Simulation summary

orthorhombic Ta3NbC2N2 (space group Pmm2) by DFT-r2SCAN => ΔE_f -0.81 eV/atom